Simulation summary

At the DFT-r2SCAN level, rocksalt PrN (Fm-3m, no. 225) (no spin) shows an E_f of -1.50 eV atom⁻¹. In the lab, PrN (rock salt, Fm-3m) shows a formation enthalpy of -327 kJ/mol.
At the r²SCAN+rVV10 level, Be4P2BrCl (I-42m) shows an E_f of -0.60 eV atom⁻¹.
At the DFT-r2SCAN level, HfZrO4 (hafnium zirconium oxide) (Pc, no. 7) shows an E_f of -3.75 eV atom⁻¹.
At the DFT-r2SCAN level, BiAlO4 (bismuth aluminum oxide) (P2/c, no. 13) shows an E_f of -1.88 eV atom⁻¹.
According to DFT-r2SCAN, Co2TaSi (Fm-3m) has an E_f of -0.36 eV atom⁻¹.
At the DFT-r2SCAN level, intermetallic BaPt (Fm-3m, no. 225) shows an E_f of -0.76 eV atom⁻¹.
At the DFT-r2SCAN level, Ca2Hf9P12 (calcium hafnium phosphide) (C2/m, no. 12) shows an E_f of -1.33 eV atom⁻¹.
According to DFT-r2SCAN, Au2Ti6N5 (gold titanium nitride) (R-3m, no. 166) has an E_f of -1.58 eV atom⁻¹.
According to r²SCAN+rVV10, GaSiSe (R-3m, no. 166) has an E_f of -0.45 eV atom⁻¹.
According to r²SCAN+rVV10, TaNb3Pt4In3Ga (I222, no. 23) has an E_f of -0.56 eV atom⁻¹.
According to DFT-r2SCAN, Lu27In7ZrN35 (lutetium indium zirconium nitride) (R3, no. 146) has an E_f of -1.62 eV atom⁻¹.
At the r²SCAN+rVV10 level, LiBiO3 (lithium bismuth oxide) (Pccn, no. 56) shows an E_f of -1.40 eV atom⁻¹.
At the r²SCAN+rVV10 level, zinc-blende GaSb (F-43m) shows an E_f of -0.21 eV atom⁻¹. When it is measured, the formation enthalpy is -41.8 kJ/mol (298 K).
According to DFT-r2SCAN, CuZr2N2S2 (R3m, no. 160) has an E_f of -1.40 eV atom⁻¹.
At the r²SCAN+rVV10 level, CuPS2 (C2/c, no. 15) shows an E_f of -0.31 eV atom⁻¹.
At the DFT-r2SCAN level, Mg2NiRhAs2 (magnesium nickel rhodium arsenide) (Pmn2_1, no. 31) shows an E_f of -0.55 eV atom⁻¹.